DFT results

r2SCAN gives an O atom (bonded to 2 In and 1 Zn; 3.14 Å from the defect) at interstitial H (charge -1; as H on metal; nearest metals Zn at 1.6 Å, Zn at 1.7 Å, Ga at 2.7 Å, Zn at 3.1 Å and In at 3.1 Å) in InGaZnO$_4$ (amorphous, low density, 5.24 g/cm³) (remark: such values missed their lab check; a learned potential made the glass; usually not the lowest form at this charge) a ¹⁷O NMR quadrupolar coupling parameter C_Q of 4.42 MHz and an asymmetry parameter of the nuclear quadrupole interaction of 0.68.